Simulation summary

Compound & Theory & Remark & Reaction energy at infinite separation of the adsorbed species [eV] \\
\hline
elementary step CHCCHCHCO* + * → CHCHCCH* + CO* on Ir(100) & RPBE//rev-vdW-DF2 & not checked against measurements & -0.98 \\